DFT results

crystal & space group & method & effective mass of electrons [m₀] \\
\hline
LiMg4Ru2H13 & P63/mmc & r²SCAN & 0.85 \\